First-principles data

* O-covered W(110) at a coverage of 7.1 O atoms/nm², starting from the clean surface, 0.85 nm² slab cell: RPBE//r2SCAN+rVV10 (remark: r2SCAN+rVV10 missed its lab check on level shifts) work function 4.85 eV, work function change upon surface modification 0.21 eV
* 4H-SiC(0001̄) with bilayer-height steps and H termination away from the reaction site, reaction SiH2(g) → SiH2* (addition to dangling bonds; the Si atom bridges the two sites) at two neighbouring atoms of a step's edge (bare Si and bare Si), in-plane supercell area 2.62 nm²: r2SCAN+rVV10 (remark: this method missed its lab check on barriers; a spin crossing wasn't calculated; the saddle may be that of another motion) surface reaction barrier from the adsorbed reactant, E_act 0.02 eV, reverse activation energy 1.51 eV
* unsupported 6-cation-layer (001) slab cleaved from ferroelectric o-HfO₂ (Pca21), polar axis c, 1×2 cell, with 2 × (OH⁻ added on the positive face and H⁺ added on the negative face), doped with 1 Ce for Hf per 52 Å² cell, dopants in the middle layers: r2SCAN+rVV10 (remark: not checked against measurements; includes a lasting rearrangement of the host) average effective coordination number of Ce 7.4, average nearest-neighbor bond length of Ce 2.312 Å, average atoms-in-molecules (AIM) charge on cerium 2.41 e, mean change of the bond vectors well away from the dopants 0.09 Å
* second transition state in the aqueous cleavage of the Si-O bond of Si(OSi(OH)3)2F-OSi(OH)3 (a cluster model of SiO2) by acid hydrolysis with H3O⁺, 3 further explicit waters, etchant at 1 mol/L, associative path; at this point: H transfer: B3LYP-D4/C-PCM Si–O distance to the leaving group 1.848 Å, imaginary frequency (absolute value) 508 cm-1
* wurtzite GaN (P63mc), K on Ga's site, net spin 0 μB at charge +2 and 1 μB at charge +1: DD-r2SCAN (remark: the spin is unsure; may be a broken-symmetry spin state) transition level ε(+1/+2) measured from the VBM 0.60 eV, transition level ε(+1/+2) measured down from the CBM 3.09 eV
* the transition state of the gas-phase reaction MoOF4 + SiF(OSiH3)3 → Mo(OSi(OSiH3)3)F5, singlet path; second reactant: a molecular model of a fluoride; surface modeled: silica: ωB97X-V Si···F separation in the bond undergoing cleavage 1.90 Å, Mayer bond order (MBO) of the Si–F bond being broken 0.51, Mo···F separation in the nascent bond 2.09 Å, Mayer bond order (MBO) of the Mo–F bond being formed 0.38, Si···O separation in the nascent bond 1.92 Å, Mayer bond order (MBO) of the Si–O bond being formed 0.56
* the gas-phase reaction Ga(NEt2) → GaH + EtN=CHMe: transition-state theory on PBE0-D3(BJ) (remark: not checked against measurements; the saddle lies below the separated products) decadic logarithm of k∞ in s⁻¹ at a temperature of 200 °C -0.7, decadic logarithm of k∞ in s⁻¹ at a temperature of 300 °C 1.9, decadic logarithm of k∞ in s⁻¹ at a temperature of 400 °C 3.7
* aqueous half-reaction [VOCl(OH)(H2O)2] + e⁻ ⇌ [VCl(OH)3(H2O)]⁻: PBE0-D3(BJ)/SMD//B3LYP-D4 with 12 explicit outer waters (remark: the method's mean absolute error on like measurements is 0.19 V) standard potential E° vs. SHE 0.02 V
* gas-phase reaction P(NHMe)3 → P(NHMe)2 + NHMe: ωB97M-V//PBE0-D3(BJ) (remark: not checked against measurements) bond dissociation enthalpy (BDE) at 298 K 323.6 kJ mol⁻¹, Gibbs free energy of reaction at 298 K and 1 bar 267 kJ mol⁻¹, Gibbs free energy of reaction at 500 K and 1 bar 228 kJ mol⁻¹, Gibbs free energy of reaction at 700 K and 1 bar 190 kJ mol⁻¹
* hydrogen interstitial (H_i) in amorphous Ga₂O₃, realization no. 4 of the 180-atom cell, electron chemical potential at the CBM, atomic reference ½H₂: r²SCAN (remark: a learned potential made the glass; not checked against measurements) site-minimum formation energy, charge +1 -0.22 eV, minimum formation energy across sites in the -1 charge state, excluding non-hydride configurations at -1 -0.04 eV
* layered hexagonal (held flat) AlN with Si on 18.8% of the cation sites and compensating vacancies on 6.25% of the cation sites, stress-free, one quasi-random Al36Si9N48 cell: GGA-PBEsol (remark: not checked against measurements) energy above the wurtzite phase 192.7 meV per formula unit
* OH(a) → H(a) + O(a) dissociation step on the Al-terminated (001) facet of θ-CuAl₂: harmonic transition-state theory on r2SCAN+rVV10//rev-vdW-DF2 (remark: the same calculation in rev-vdW-DF2 missed its lab check on barriers) log10 of the forward rate constant in s⁻¹ at 200 °C 5.1, log10 of the forward rate constant in s⁻¹ at 300 °C 6.4, log10 of the forward rate constant in s⁻¹ at 400 °C 7.4, log10(k_rev/s⁻¹) at 300 °C, per site at unit coverages 0.7
* CHCCH adsorbate on the Ni/Si-terminated NiSi(111) slab with a pre-existing Si adlayer of 10.4 atoms nm⁻², slab cell with a surface area of 1.16 nm²: rev-vdW-DF2 (remark: the surface itself rearranges) net atoms-in-molecules (AIM) charge of the adsorbate -2.48 e, Δφ on adsorption -0.36 eV, highest harmonic vibrational frequency of the adsorbate 2976 cm-1
* V_O near the a-Al₂O₃/a-InGaZnO₄ interface, at a depth of 1.2 Å in amorphous Al₂O₃ from interface 1: TASK (remark: one site in one model; includes a wider rearrangement of the stack; a lower structure may be missing; the same calculation in HSE06 missed its lab check) thermodynamic transition level ε(+2/0) relative to the valence band maximum of amorphous InGaZnO₄ 2.36 eV
* two-atom system of uncharged Nb and Sb in free space, lowest-energy state found, ratio of the interatomic potential to the unscreened nuclear repulsion: scalar-relativistic r2SCAN (remark: not checked against measurements) φ(r = 1.4 Å) 0.00233, φ(r = 1.5 Å) 0.00164, φ(r = 1.6 Å) 0.00113, φ(r = 1.8 Å) 0.000474, φ(r = 2 Å) 9.3e-05, φ(r = 2.2 Å) -0.000107
* gaseous IrH⁺, cation of: iridium monohydride: ωB97M-V//ωB97X-D3(BJ) spin multiplicity of the ground state 4
* 3C-gallium phosphide, B incorporated on the P sublattice, -2 charge state, 1 × 10²⁰ defects per cm³, excluding phonon scattering by free carriers: PBEsol (partly with r2SCAN force constants) + T-matrix and Boltzmann transport (remark: the same calculation in r2SCAN missed its lab check on dopants that give free carriers; the defect's scattering is probably a little low) average phonon-defect scattering rate at 0.5 THz due to force-constant changes only 0.0010 ns⁻¹, average phonon-defect scattering rate at 1 THz due to force-constant changes only 0.029 ns⁻¹, average phonon-defect scattering rate at 1.5 THz due to force-constant changes only 0.20 ns⁻¹, average phonon-defect scattering rate at 2 THz due to force-constant changes only 2.6 ns⁻¹, average phonon-defect scattering rate at 3 THz due to force-constant changes only 38 ns⁻¹
* methylated a-SiO₂ (SiOCH model) with 2.8 Si-CH₃ and 1.4 OH per nm², reaction OH* + EtSH → SEt* + H2O (EtSH = ethanethiol), in-plane cell area 1.45 nm²: r2SCAN+rVV10 (remark: one patch of a glass that a learned potential made; the slab may have a lower form) q_Bader of the reacting Si atom at the transition state 3.27 e, q_Bader of the reacting O atom at the transition state -1.33 e, q_Bader of the reacting S atom at the transition state -0.62 e, q_Bader of the reacting H atom at the transition state 0.54 e
* β-Si3N4(0001) with 6.0 OH and 6.0 NH per nm², reaction O-H* + Mo(NMe2)4 → O-Mo(NMe2)3* + HNMe2 (Mo(NMe2)4 = tetrakis(dimethylamido)molybdenum), 1.50 nm² cell, gas at 10 Pa: transition-state theory on optB88-vdW//r2SCAN+rVV10 (remark: r2SCAN+rVV10 missed its lab check on sticking probabilities; from a constrained structure, not a true saddle; the slab has a lower form; with estimated vibrations) Arrhenius activation energy for reaction from the adsorbed state (250 °C) 0.54 eV, common logarithm of the forward reaction rate coefficient (per second, from the adsorbed state) at 250 °C 4.7, lg of the reactive collision probability at the surface at 250 °C -3.8
* scission of surface-bound CCF into surface-bound CF and a carbon adatom on Ir(111): harmonic transition-state theory on RPBE//rev-vdW-DF2 (remark: the saddle has no imaginary mode on a rigid slab; DFT didn't follow the whole path) log10 of the forward rate constant in s⁻¹ at 200 °C 6.8, log10 of the forward rate constant in s⁻¹ at 300 °C 7.8, log10 of the forward rate constant in s⁻¹ at 400 °C 8.6, log10(k_rev/s⁻¹) at 300 °C, per site at unit coverages -0.1
* YAl2Si2 (P-3m1), r2SCAN structure: r2SCAN + SOC ballistic-limit conductance per cross-sectional area, current crossing the (0001) plane 0.146 ×10¹⁵ S/m², ballistic-limit conductance per cross-sectional area, current crossing the (101̄0) plane 0.522 ×10¹⁵ S/m², ballistic-limit conductance per cross-sectional area, current crossing the (112̄0) plane 0.528 ×10¹⁵ S/m², ballistic-limit conductance per cross-sectional area, current crossing the (101̄1) plane 0.464 ×10¹⁵ S/m²
* gas-phase reaction GaCl2(NHiPr) → GaCl2(NH2) + propene: CCSD(T)//PBE0-D3(BJ) (remark: not checked against measurements) ΔH^‡(298 K), single step 309.5 kJ mol⁻¹
* gas-phase dissociative ionization e⁻ + GaMe(OiPr) → Ga(OiPr) + CH3⁺ + 2 e⁻: r2SCAN-D4//ωB97X-D3(BJ) (remark: not checked against measurements) Eth (thermochemical, 0 K) 11.06 eV
* gas-phase dissociative electron attachment e⁻ + AlCl(NMe2)2 → AlCl(NMe2)⁻ + NMe2: B2GP-PLYP-D3(BJ)//ωB97X-D3(BJ) (remark: not checked against measurements) Eth (thermochemical, 0 K) 2.24 eV
* the bcc Mo(110) / 55.2 O atoms per nm² / bcc Mo(110) junction, listed from the bottom up, close-packed rows parallel: r2SCAN + Landauer transport (remark: this method missed its lab check on sharp joins of pure metals; an idealized interface; a lower structure may exist) specific resistance (resistance × area) 16.9 fΩ m², R̄ 95.1 %, Landauer–Büttiker conductance per unit area 0.05640 ×10¹⁵ S/m²
* two-atom system of uncharged Tc and In in free space, energetically most favorable electronic state identified: scalar-relativistic r2SCAN HOMO energy at 0.8 Å -4.56 eV, HOMO energy at 0.9 Å -4.55 eV, HOMO energy at 1 Å -4.45 eV, HOMO energy at 1.1 Å -4.36 eV, HOMO energy at 1.2 Å -4.39 eV, HOMO energy at 1.3 Å -4.50 eV
* SiO₂ on unstrained Si₀.₇₅Ge₀.₂₅(001), Si atom (bonded to 4 Si at 2.27 to 2.37 Å; 2.2 Å into the Si0.75Ge0.25 from the interface) in a stack: HSE06 ΔSCF (remark: atoms' shifts narrowly missed their lab check; one small model of the interface; the alloy is an ordered stand-in; the frozen core made Si's shifts 12% too large in test molecules) ΔBE(Si 2p) vs. the Si₀.₇₅Ge₀.₂₅ interior mean -0.43 eV
* HNEt2 adsorbed on Si(100)-(2×1), with one H on each dimer atom, coverage 0.85 per nm², intact: RPBE-D3//r2SCAN+rVV10 (remark: not checked against measurements) adsorption energy E_ads (negative = exothermic) -0.34 eV
* the 180° domain wall on (10-10) in wurtzite Ga0.750La0.250N, the zigzag inversion boundary IDB*, one random arrangement of 216 sites: r2SCAN+rVV10 mean Ga bond length inside a domain 1.985 Å, mean La bond length inside a domain 2.396 Å, Ga mean bond length (domain wall) 1.973 Å, La mean bond length (domain wall) 2.420 Å
* the gas-phase reaction Pd(acac)2 → Pd(acac) + acac, acac: acetylacetonato: a collision-limit estimate on PBE0-D3(BJ) (remark: not checked against measurements) common logarithm of an upper bound on the high-pressure-limit rate constant in s⁻¹ at 200 °C -14.7, common logarithm of an upper bound on the high-pressure-limit rate constant in s⁻¹ at 300 °C -8.2, common logarithm of an upper bound on the high-pressure-limit rate constant in s⁻¹ at 400 °C -3.7
* surface decomposition of SiBr₂Cl₂* to SiBr₂Cl* + Cl* on the Si termination of NbSi₂(101̄2): harmonic transition-state theory on optB88-vdW//rev-vdW-DF2 (remark: the same calculation in rev-vdW-DF2 missed its lab check on barriers; a lower path, on which other bonds change too, may exist) log10 of the forward rate constant in s⁻¹ at 200 °C 8.0, log10 of the forward rate constant in s⁻¹ at 300 °C 8.8, log10 of the forward rate constant in s⁻¹ at 400 °C 9.4, log10(k_rev/s⁻¹) at 300 °C, per site at unit coverages -2.0, log10 of the reactive sticking coefficient at 300 °C -3.4
* CH₃CCH/MoSi₂(101̄1) (hexagonal phase, Si termination): r2SCAN+rVV10//rev-vdW-DF2 (remark: the same calculation in rev-vdW-DF2 missed its lab check on binding energies) ΔG_ads (harmonic approximation, 200 °C, 10 Pa) -1.46 eV, ΔG_ads (harmonic approximation, 300 °C, 10 Pa) -1.18 eV, ΔG_ads (harmonic approximation, 400 °C, 10 Pa) -0.90 eV